{"compound": "zinc-blende gallium antimonide", "system": "La atom occupying a Ga lattice site, at the chemical-potential limit giving the lowest formation energy, Δμ(La) = -2.93 eV, Δμ(Ga) = -0.33 eV (elemental references)", "method": "r²SCAN+rVV10 with HSE06 band edges", "remark": "an unsure finite-size correction; not converged with the cell's size; not checked against measurements", "formation energy (charge +2, Fermi level at VBM) [eV]": 2.05, "formation energy (charge +1, Fermi level at VBM) [eV]": 2.40, "formation energy (charge 0, Fermi level at VBM) [eV]": 2.43, "formation energy (charge -1, Fermi level at VBM) [eV]": 3.72, "formation energy (charge -2, Fermi level at VBM) [eV]": 4.97, "midgap formation energy [eV]": 2.43}
{"compound": "4H-silicon carbide", "space_group": "P63mc, No. 186", "system": "Y atom occupying a C lattice site, Wyckoff 2a site with 4 Si neighbours, mean distance 1.89 Å, chemical potentials set to the elemental phases", "method": "HSE", "remark": "a hybrid suits this metal reservoir poorly; not checked against measurements", "formation energy (charge -1, Fermi level at VBM) [eV]": 13.22}
{"compound": "MgO", "space_group": "Fm-3m", "system": "As on O's site, with the pure elements as reservoirs", "method": "HSE", "remark": "an unsure finite-size correction; not checked against measurements", "formation energy (charge +5, Fermi level at VBM) [eV]": 3.14}
{"compound": "Cu2O", "space_group": "Pn-3m", "system": "Ca on Cu's site, in the growth that favours it most, with chemical potentials relative to the elements of -4.92 eV for Ca and 0 eV for Cu", "method": "r²SCAN with HSE06 band edges", "remark": "not converged with the cell's size; not checked against measurements", "formation energy (charge +1, Fermi level at VBM) [eV]": 0.90, "midgap formation energy [eV]": 1.91}
{"compound": "wurtzite CdS", "space_group": "P63mc", "system": "interstitial Si, with the pure elements as reservoirs", "method": "HSE", "remark": "a lower state may be missing; the guest may have taken a host atom's site; not checked against measurements", "formation energy (charge +4, Fermi level at VBM) [eV]": -1.76}
{"compound": "rhombohedral ZnInGaO4 (indium gallium zinc oxide)", "space_group": "R3m, No. 160", "system": "Sc atom occupying a Zn lattice site, at the chemical-potential limit giving the lowest formation energy, Δμ(Sc) = -5.05 eV, Δμ(Zn) = -0.21 eV (elemental references)", "method": "r²SCAN with HSE06 band edges", "remark": "not checked against measurements", "formation energy (charge +1, Fermi level at VBM) [eV]": -2.64, "midgap formation energy [eV]": -1.13}
{"compound": "orthorhombic ordered Hf0.5Zr0.5O2", "space_group": "Cmmm, No. 65", "system": "interstitial Ta, chemical potentials referenced to the elemental phases", "method": "HSE", "remark": "a lower state may be missing; a hybrid suits this metal reservoir poorly; not checked against measurements", "formation energy (charge +4, Fermi level at VBM) [eV]": -10.82, "formation energy (charge +3, Fermi level at VBM) [eV]": -7.50, "formation energy (charge +1, Fermi level at VBM) [eV]": 0.71, "formation energy (charge 0, Fermi level at VBM) [eV]": 5.08, "formation energy (charge -1, Fermi level at VBM) [eV]": 9.76, "formation energy (charge -2, Fermi level at VBM) [eV]": 14.75}
{"compound": "zinc-blende InSb", "space_group": "F-43m", "system": "S on Sb's site, in the growth that favours it most, with chemical potentials relative to the elements of -1.04 eV for S and -0.03 eV for Sb", "method": "r²SCAN+rVV10 with HSE06 band edges + a hydrogenic model with r²SCAN's band mass", "remark": "an unsure finite-size correction; not checked against measurements", "formation energy (charge 0, Fermi level at VBM) [eV]": 0.58}
{"compound": "2H-molybdenum(IV) sulfide", "space_group": "P63/mmc, No. 194", "system": "Mg atom occupying a Mo lattice site, at the chemical-potential limit giving the lowest formation energy, Δμ(Mg) = -3.38 eV, Δμ(Mo) = -2.94 eV (elemental references)", "method": "r²SCAN+rVV10 with HSE06 band edges", "remark": "an unsure finite-size correction; not checked against measurements", "formation energy (charge -3, Fermi level at VBM) [eV]": 6.73}
{"compound": "cubic Y2O3", "space_group": "Ia-3", "system": "Ca on Y's site, on the 8a site with 6 O neighbours at a mean 2.28 Å, in the growth that favours it most, with chemical potentials relative to the elements of -5.31 eV for Ca and -8.04 eV for Y", "method": "r²SCAN with HSE06 band edges", "remark": "not checked against measurements", "formation energy (charge +1, Fermi level at VBM) [eV]": 1.72, "formation energy (charge -1, Fermi level at VBM) [eV]": 2.58, "midgap formation energy [eV]": -0.25}
{"compound": "wurtzite indium(III) nitride", "space_group": "P63mc, No. 186", "system": "Al atom occupying an In lattice site, for atomic reservoirs at Δμ(Al) = -3.06 eV and Δμ(In) = 0 eV, zero being the pure element", "method": "r²SCAN with HSE06 band edges", "remark": "an unsure finite-size correction; not checked against measurements", "formation energy (charge 0, Fermi level at VBM) [eV]": 0.45, "midgap formation energy [eV]": 0.45}
{"compound": "cubic ordered In0.75Al0.25As", "space_group": "P-43m, No. 215", "system": "Cr atom occupying an Al lattice site, ordered alloy, under the most favorable growth conditions for the defect, Δμ_Cr = -0.08 eV and Δμ_Al = -0.49 eV relative to the elemental phases", "method": "r²SCAN+rVV10 with HSE06 band edges", "remark": "not checked against measurements", "formation energy (charge +1, Fermi level at VBM) [eV]": 0.97, "formation energy (charge 0, Fermi level at VBM) [eV]": 1.39, "formation energy (charge -1, Fermi level at VBM) [eV]": 2.28, "formation energy (charge -2, Fermi level at VBM) [eV]": 3.76, "midgap formation energy [eV]": 1.39}
{"compound": "β-gallia", "system": "Cl atom occupying an O lattice site, Wyckoff 4i, first shell of 3 Ga, mean neighbour distance 1.91 Å, at the chemical-potential limit most favourable to the defect (Cl: -1.74 eV, O: -3.37 eV, zero = pure element)", "method": "r²SCAN with HSE06 band edges", "remark": "not converged with the cell's size; not checked against measurements", "formation energy (charge +1, Fermi level at VBM) [eV]": -1.98, "midgap formation energy [eV]": 0.12}
{"compound": "rutile magnesium fluoride", "space_group": "P42/mnm, No. 136", "system": "Fe atom occupying a Mg lattice site, at the chemical-potential limit giving the lowest formation energy, Δμ(Fe) = 0 eV, Δμ(Mg) = -4.35 eV (elemental references)", "method": "r²SCAN with HSE06 band edges", "remark": "an unsure finite-size correction; not checked against measurements", "formation energy (charge +2, Fermi level at VBM) [eV]": -4.33}
{"compound": "orthorhombic antimony(III) selenide", "system": "Si atom occupying a Sb lattice site, substituting at Wyckoff site 4c with 5 Se around it at a mean 2.84 Å, best-case growth environment for doping, Si at -0.54 eV and Sb at 0 eV versus their elemental reservoirs", "method": "r²SCAN+rVV10 with HSE06 band edges", "remark": "not checked against measurements", "formation energy (charge -1, Fermi level at VBM) [eV]": 2.17}
{"compound": "zinc-blende InAs", "space_group": "F-43m", "system": "interstitial Zn, in the growth that favours it most, with chemical potentials relative to the elements of 0 eV for Zn", "method": "r²SCAN+rVV10 with HSE06 band edges", "remark": "a lower state may be missing; not checked against measurements", "formation energy (charge +2, Fermi level at VBM) [eV]": 0.29, "midgap formation energy [eV]": 0.72}
{"compound": "zinc-blende gallium(III) arsenide", "space_group": "F-43m, No. 216", "system": "interstitial Ar, under the most favourable growth conditions for the dopant, Δμ_Ar = 0 eV relative to the elemental phase", "method": "r²SCAN with HSE06 band edges", "remark": "a lower state may be missing; not checked against measurements", "formation energy (charge 0, Fermi level at VBM) [eV]": 4.79, "midgap formation energy [eV]": 4.79}
{"compound": "monoclinic arsenic(III) selenide", "system": "Si atom occupying a Se lattice site, Wyckoff site 4e with 2 As neighbors at an average distance of 2.43 Å, chemical potentials set to those of the pure elements", "method": "HSE", "remark": "not checked against measurements", "formation energy (charge -2, Fermi level at VBM) [eV]": 4.37}
{"compound": "BN", "space_group": "F-43m", "system": "interstitial F, in the growth that favours it most, with chemical potentials relative to the elements of -3.47 eV for F", "method": "r²SCAN with HSE06 band edges", "remark": "a lower state may be missing; not checked against measurements", "formation energy (charge +1, Fermi level at VBM) [eV]": 9.33, "formation energy (charge 0, Fermi level at VBM) [eV]": 12.17, "formation energy (charge -1, Fermi level at VBM) [eV]": 16.01, "midgap formation energy [eV]": 12.17}
{"compound": "Al7BN8", "space_group": "Cm", "system": "Ti on B's site, an ordered alloy, in the growth that favours it most, with chemical potentials relative to the elements of -1.89 eV for Ti and -0.74 eV for B", "method": "r²SCAN with HSE06 band edges", "remark": "the host itself is unstable; the chemical potentials are unsure; not converged with the cell's size; not checked against measurements", "formation energy (charge +1, Fermi level at VBM) [eV]": -3.97, "formation energy (charge 0, Fermi level at VBM) [eV]": -0.53, "formation energy (charge -1, Fermi level at VBM) [eV]": 3.90, "midgap formation energy [eV]": -1.42}
{"compound": "LiNbO3-type lithium tantalate", "system": "interstitial As, under the most favourable growth conditions for the dopant, Δμ_As = 0 eV relative to the elemental phase", "method": "r²SCAN with HSE06 band edges", "remark": "a lower state may be missing; not checked against measurements", "formation energy (charge +4, Fermi level at VBM) [eV]": -8.98, "formation energy (charge +2, Fermi level at VBM) [eV]": -2.25, "formation energy (charge 0, Fermi level at VBM) [eV]": 6.37, "formation energy (charge -1, Fermi level at VBM) [eV]": 10.20, "formation energy (charge -2, Fermi level at VBM) [eV]": 15.30, "formation energy (charge -3, Fermi level at VBM) [eV]": 19.26}
{"compound": "rhombohedral barium titanium oxide", "space_group": "R3m, No. 160", "system": "interstitial F, chemical potentials referenced to the elemental phases", "method": "HSE", "remark": "a lower state may be missing; the guest may have taken a host atom's site; not checked against measurements", "formation energy (charge +2, Fermi level at VBM) [eV]": -3.47}
{"compound": "CuAu-ordered GaAlAs2", "space_group": "P-4m2", "system": "Sn on Al's site, an ordered alloy, in the growth that favours it most, with chemical potentials relative to the elements of -0.14 eV for Sn and -1.24 eV for Al", "method": "r²SCAN with HSE06 band edges", "remark": "not checked against measurements", "formation energy (charge +1, Fermi level at VBM) [eV]": -0.67, "formation energy (charge -1, Fermi level at VBM) [eV]": 3.30, "midgap formation energy [eV]": 0.25}
{"compound": "diamond (carbon)", "system": "interstitial Ar, under the most favourable growth conditions for the dopant, Δμ_Ar = 0 eV relative to the elemental phase", "method": "r²SCAN with HSE06 band edges", "remark": "a lower state may be missing; not checked against measurements", "formation energy (charge +1, Fermi level at VBM) [eV]": 26.16, "formation energy (charge 0, Fermi level at VBM) [eV]": 27.71, "formation energy (charge -1, Fermi level at VBM) [eV]": 33.37, "midgap formation energy [eV]": 27.71}